Simulation summary

At the r2SCAN level, CaSc<sub>2</sub> (No. 129) shows a ⟨q<sub>Bader</sub>⟩(Ca) of 0.98 e and a ⟨q<sub>Bader</sub>⟩(Sc) of -0.49 e.